First-principles data

[HSE] 2H-AlN, C–Ti defect pair (C_{N}–Ti_{Al}), charge -1, spin 1/2, about Cs symmetry, nucleus: Al with 4 N at 1.87 to 1.90 Å, 3.03 Å from the atom with the most spin, mean of 2 alike (remark: the isotropic part lacks core polarization): isotropic ²⁷Al hyperfine coupling a = 16.4 MHz, axial ²⁷Al hyperfine coupling b (A∥ = a + 2b) = 0.83 MHz